Computed values

crystal  space group  case  functional  remark  formation energy [eV]
Sc₃Pd₁₂Sn  P4/mmm, no. 123  neutral missing Pd atom (site 4 of 5), 32-atom cell, chemical potentials of the pure elements  PET-OMAD-S (machine-learned potential)  -  1.8
Sr₈Sb₅Te  I4̄, no. 82  neutral missing Sb atom (site 2 of 2), 28-atom cell, chemical potentials of the pure elements  DFT-PBEsol  -  1.6
Co2PtNi2Al5  P4mm  neutral Al vacancy (next to 4 Co and 4 Ni), 40-atom cell, from the pure elements  DFT-PBEsol  doubtful  3.0
TiRhPdGa  I-4m2  neutral Ti-on-Ga antisite, 32-atom cell, from the pure elements  optB88-vdW  doubtful: it includes the strain energy of another functional's geometry  0.6
GeSi₂  I4₁/amd, no. 141  neutral Si-on-Ge antisite defect, Ge-rich limit, 30-atom supercell  DFT-PBEsol  -  0.0
Sr2LaTaO6  P21/c  neutral O vacancy (site 1 of 3), 40-atom cell, from the pure elements  DFT-PBEsol  -  6.6
Pb₈SSe₃Te₄  R3̄m, no. 166  neutral missing Pb atom (next to 3 Se and 3 Te), 32-atom cell, chemical potentials of the pure elements  r²SCAN+rVV10+SOC  doubtful: it includes the strain energy of another functional's geometry  2.1
Cd₃ZnS₂Te₂  P3m1, no. 156  neutral Cd-on-Te antisite defect (next to 4 Cd), 32-atom cell, chemical potentials of the pure elements  PET-OMat-S (machine-learned potential)  -  2.4
VCr3  Cmcm  neutral V vacancy, 32-atom cell, V-rich  r²SCAN+rVV10  -  4.2
Y2ZrN3  I4/mmm  neutral Zr vacancy, 30-atom cell, from the pure elements  r²SCAN+D3(BJ)-ATM  -  3.9
Mg2ZnO3  Cmmm  neutral Mg vacancy (site 3 of 3), 48-atom cell, from the pure elements  DFT-PBEsol  -  7.3
SnGe₁₁  C222, no. 21  neutral missing Ge atom (site 2 of 5), Sn-rich limit, 24-atom supercell  DFT-HSE06  doubtful: it includes the strain energy of another functional's geometry  2.9